Task: estimate the GW (G0W0@r2SCAN) result for Sc3Ga3WO12 (R3).
Answer: theoretical E_gap 5.16 eV

Task: estimate the HSE06 result for Cs2MgSnTe4 (I-42m).
Answer: theoretical smallest direct gap 2.293 eV and directionally averaged hole effective mass (harmonic mean) 0.589 m0

Task: estimate the PET-OMAD-S (machine-learned potential) result for BeZnSe2 (Pmc21).
Answer: V/N 19.5 Å3/atom

Q: What does r2SCAN give for Pb2HgSn3S6 (C2/m)?
A: The theoretical smallest direct gap is 0.584 eV.

Q: What does MACE-MPA-0 (machine-learned potential) give for ZrSiC2 (P3m1) (-1.5% biaxial strain parallel to (0001))?
A: The V/N is 13.3 Å3/atom.

Q: What does PBEsol+DMFT give for Lu3TiO (Pm-3m)?
A: The largest paramagnetic-state d-shell local moment at long times is 0.771 μ_B, the max. instantaneous d moment is 1.782 μ_B and the m*/m_band is 1.357.

Task: estimate the PBEsol result for AgCoCu2Al6 (P3m1).
Answer: heat of formation -0.26 eV/atom

When Cu2CdSiS4 (orthorhombic, Pmn21) is measured, the density is 4.27 g/cm³ (X-ray density).
Task: estimate the r2SCAN result for Cu2CdSiS4 (C2).
Answer: crystallographic density Dx 4.281 g/cc and average nearest-neighbour interatomic distance 2.239 angstrom

Q: What does r2SCAN give for Sn3GeSe8 (P-3m1) (remark: doubtful: it includes the strain energy of another functional's geometry)?
A: The heat of formation is -0.35 eV/atom.

Measurements on unstrained MnB2 (P6/mmm) find an ordered moment of 2.6 μB (for Mn, 77 K).
Q: What does rVV10+SOC give for MnB2 (P6/mmm) (+2.4% uniaxial strain along [0001], other dimensions held)?
A: The DOS near EF (about ±0.4 eV) is 0.283 states/eV per atom, the largest local magnetic moment (spin contribution) is 2.195 μ_B and the largest absolute orbital contribution to an atom's magnetic moment is 0.007 μ_B.

Q: What does r2SCAN give for MgZnO2 (C2/m) (-1.5% biaxial strain parallel to (001))?
A: The me* is 0.31 m0.

Task: estimate the r2SCAN result for Fe5Ge (Cmmm).
Answer: length of lattice vector a 3.952 angstrom, lattice parameter b 11.75 angstrom, length of lattice vector c 3.124 angstrom, crystallographic density Dx 8.058 g/cc and average nearest-neighbour interatomic distance 2.493 angstrom

Task: estimate the PBEsol result for Pd4Ag2Hg (Immm).
Answer: heat of formation -0.10 eV/atom

Measurements on Cu2SnTe3 (cubic, F-43m) find a density of 6.29 g/cm³ (X-ray density from lattice parameters).
Task: estimate the r2SCAN result for Cu2SnTe3 (Cm) (Cm-ordered).
Answer: crystallographic density Dx 6.041 g/cc, average nearest-neighbour interatomic distance 2.604 angstrom, length of lattice vector a 7.485 angstrom, lattice parameter b 12.98 angstrom, length of lattice vector c 7.527 angstrom and β (conventional cell) 109.1 degrees

Task: estimate the PBEsol result for AuAg4 (I4/mmm).
Answer: DOS near EF (about ±0.2 eV) 0.244 states/eV per atom, GH 34.14 GPa, Young's modulus (Voigt–Reuss–Hill average) 94.17 GPa, c11 192.7 GPa, c12 83.15 GPa and c13 115.3 GPa

Q: What does HSE06 give for Ru3RhCo6 (P3m1) (uniaxial strain ε = +3% along [1-100]) (remark: doubtful)?
A: The net magnetic moment μ is 1.52 μB per atom.

Task: estimate the SCAN result for Pb4Fe3O8I (P4/mmm) (under an applied pressure of 3 GPa).
Answer: DOS near EF (about ±0.4 eV) 0.180 states/eV per atom, DOS spin polarization near EF -65.20 % and largest local magnetic moment (spin contribution) 4.094 μ_B

Q: What does r2SCAN give for Ti4IrNi3 (R-3m) (-0.8% biaxial strain in the (0001) plane)?
A: The DOS near EF (about ±0.2 eV) is 1.132 states/eV per atom, the strain energy is 1.299 meV atom⁻¹ and the average of the two in-plane principal stresses (tension taken as positive) is -1.939 GPa.

Q: What does r2SCAN+rVV10 give for Te2Se (P63mc) (ε = +3% along [0001], all other strain components zero) (remark: doubtful)?
A: The directionally averaged hole effective mass (harmonic mean) is 0.360 m0.

Q: What does HSE06 give for BaAuRhP2 (I-4m2) (remark: doubtful: it includes the strain energy of another functional's geometry)?
A: The heat of formation is -0.62 eV/atom.

Q: What does SevenNet-l3i5 (machine-learned potential) give for SrSi4O9 (P-6c2)?
A: The c44 is 63.22 GPa, the Poisson's ratio (Voigt–Reuss–Hill average) is 0.277, the polycrystalline P-wave velocity is 8.269 km/s, the polycrystalline shear wave velocity is 4.593 km/s and the θD^el is 660.7 K.

Task: estimate the BEEF-vdW result for InCuTiCl6 (P312) (+0.75% biaxial strain parallel to (0001)).
Answer: theoretical E_gap 0.38 eV

Task: estimate the PBEsol result for LuBiO4 (P2/c) (remark: doubtful).
Answer: directionally averaged hole effective mass (harmonic mean) 1.113 m0

Task: estimate the r2SCAN result for Ba2Pd6GaAs (R-3m) (uniaxial strain ε = -0.5% along [0001]).
Answer: V/N 21.9 Å3/atom